First-principles data

1. 4H-SiC in P63mc, Si on C's site next to interstitial O, 4H polytype, charge +1, spin 1/2, on the quasi-cubic site of C, about C1 symmetry, nucleus: C with 4 Si at 1.87 to 1.89 Å, 5.91 Å from the atom with the most spin: r²SCAN on HSE06 geometries (remark: this charge is never the stable one; in a test radical the isotropic part was over 25% off the all-electron value) carbon-13 contact hyperfine coupling 18.7 MHz, dipolar part of the ¹³C hyperfine interaction, (A∥ − A_iso)/2 2.62 MHz